Simulation summary

Task: estimate the DFT (r2SCAN) result for substitutional Rh on the Hf site in amorphous Hf41Si11N48 (mean over sites) (remark: not checked against measurements; a learned potential made the glass; some hops don't start from their lowest state; only 1 site gave a value; sites were chosen for an easy hop of the host's atom).
Answer: vacancy binding energy, Eb, with a neighbouring Hf vacancy (positive if attractive) -0.39 eV and excess activation energy of vacancy-mediated hopping over Hf's own (hop barrier difference less vacancy binding) -0.61 eV